{"formula": "surface reaction CH3NC(CH2)NCH3* + O* ⟶ CH3NC(CH2)NCH2* + OH* on the Ru(10-11) slab", "xc": "optB88-vdW//rev-vdW-DF2", "remark": "not checked against measurements", "surface reaction energy ΔE, each adsorbate in its own cell [eV]": 0.40}
{"formula": "Ni adsorbed on free-standing single-layer GaSe", "xc": "HSE06", "remark": "the same atoms are lower as another defect; such sites, shapes and spins missed their lab check", "elevation of the nickel atom above the sheet's outer plane of atoms with charge 0 [Å]": 0.62, "atomic charge of Ni by Bader partitioning, total charge 0 [e]": 0.08, "μ_spin, net, at charge -1 [Bohr magnetons]": 1, "d(Ni–Se) to the nearest neighbour at q = -1 [Å]": 2.36, "atomic charge of Ni by Bader partitioning, total charge -1 [e]": 0.37, "μ_spin, net, at charge -2 [Bohr magnetons]": 0.0}
{"formula": "F solute at the Cu Σ5(210)[001] STGB (fcc)", "case": "taking the place of copper atoms, 3.5 solute atoms per square nanometre", "xc": "PBEsol + Landauer transport", "remark": "the same calculation in r2SCAN missed its lab check on pure metals' clean boundaries", "additional specific resistance due to the solute [fΩ m²]": 0.412, "area-normalized resistance [fΩ m²]": 0.552, "average probability of electron reflection [%]": 39.0, "ballistic Landauer conductance per unit area [×10¹⁵ S/m²]": 0.7075}
{"formula": "monoclinic HfO2", "case": "Lu on the Hf site, net spin moment: 1 μB for charge 0, 0 μB for charge -1", "xc": "HISS", "remark": "the same atoms are lower as another defect; the host also self-traps holes; from an extrapolated curve; such barriers missed their lab check, and real ones can be far lower", "classical barrier for hole capture at charge state -1 (configuration-coordinate diagram) [eV]": 0.02, "activation barrier for capture of a hole at charge -1, Marcus model [eV]": 0.02}
{"formula": "amorphous In-Zn mixed oxide with a molar In-to-Zn ratio of 1:3", "case": "In atom (bonded to 5 O; to 6 O without the defect; 2.21 Å from the defect) at an O vacancy (charge 0; the missing O was bonded to 1 In and 3 Zn; nearest metals Zn at 1.7 Å, Zn at 1.9 Å, In at 2.2 Å, Zn at 2.4 Å and Zn at 3.1 Å)", "xc": "LAK on r2SCAN geometries", "remark": "such values missed their lab check, which had only other elements; a learned potential made the glass; it may ionize in a larger cell", "¹¹⁵In quadrupole coupling C_Q (eQV_zz/h) [MHz]": 212}
{"formula": "amorphous Ga-Zn mixed oxide with a molar Ga-to-Zn ratio of 1:5", "case": "Zn atom (bonded to 3 O at 1.86 to 1.92 Å), quenched sample no. 1, free of defects", "xc": "r2SCAN with semicore states", "remark": "such values missed their lab check; a learned potential made the glass", "C_Q (e²qQ/h) of ⁶⁷Zn [MHz]": 56.3}
{"formula": "polar orthorhombic (Pca21) ZrO2", "case": "(001) film at -2% biaxial strain, lowest unconstrained path found for polarization reversal in 32 formula units", "xc": "LDA", "remark": "not checked against measurements; the path passes a structure below both polar states", "ferroelectric switching barrier [meV per formula unit]": 29.5}
{"formula": "tetragonal (P42/nmc) ZrO2 with N on 3.12% of the anion sites and compensating vacancies on 1.56% of the O sites", "case": "clamped to the polar phase's (111) plane at -2% biaxial strain, in its own lowest orientation, Zr32O61N2 cell", "xc": "LDA", "remark": "not checked against measurements", "shortest axis of the pseudocubic unit cell [Å]": 5.018, "median of the three pseudocubic lattice parameters [Å]": 5.019, "largest of the three pseudocubic cell lengths [Å]": 5.093}
{"formula": "gaseous Rh(OAc)3⁺", "case": "doublet, cation of: tris(acetato)rhodium", "xc": "ωB97X-D3(BJ)", "net Hirshfeld charge on the Rh atom [e]": 0.83, "Hirshfeld charge on each acetato ligand [e]": 0.06, "spin population (Hirshfeld) of the rhodium atom": 0.82, "Hirshfeld spin population on each acetato ligand": 0.06}
{"formula": "amorphous Al2O3 surface with an OH density of 7.2 nm⁻²", "case": "bis(cyclopentadienyl)dihydridomolybdenum adsorbed on a full inhibitor layer of aniline (bound by aniline + OH* → C6H6N* + H2O; 4.5 per nm²), less one molecule per cell,, supercell area of 1.11 nm²", "xc": "transition-state theory on r2SCAN+rVV10", "remark": "not checked against measurements; one patch of a glass that a learned potential made; the slab has a lower form; with estimated vibrations", "Arrhenius activation energy for molecular desorption (250 °C) [eV]": 0.56, "log10 A (s⁻¹), molecular desorption, 250 °C": 17.0, "log10 of the rate coefficient for molecular desorption in s⁻¹ at 150 °C": 10.3, "log10 of the rate coefficient for molecular desorption in s⁻¹ at 250 °C": 11.6, "log10 of the rate coefficient for molecular desorption in s⁻¹ at 350 °C": 12.5}
{"formula": "amorphous SiO2 surface with an OH density of 4.1 nm⁻²", "case": "reaction MoOF4 → MoOF3* + F* at a full inhibitor layer of acetic acid (bound by AcOH + OH* → C2H3O2* + H2O; 3.4 per nm²), less one molecule per cell,, supercell area of 1.45 nm²", "xc": "HSE06-D3(BJ)//r2SCAN+rVV10", "remark": "not checked against measurements; one patch of a glass that a learned potential made; the slab has a lower form", "energy of the transition state with respect to the separated reactants [eV]": 0.49, "transition-state energy relative to the adsorbed state [eV]": 1.48, "change in transition-state energy on inhibition, inhibited minus uninhibited, most favourable site on each surface [eV]": 0.65, "final-state energy with products adsorbed, relative to reactants at infinite separation [eV]": 0.16}
{"formula": "zinc and vanadium co-doped zinc blende AlN, 25 at.% Zn and 12.5 at.% V on the cation sublattice", "case": "no applied stress, one SQS realization with cell contents Al30Zn12V6N48", "xc": "r2SCAN+rVV10", "effective coordination number of N": 3.7, "mean N bond length [Å]": 1.894}